Simulation summary

Within the filling of voids (a learned potential's choice of filling), Ni2TiSi2O8 in P21 (element: Li) is found to have a Li atoms taken up per formula unit of 1.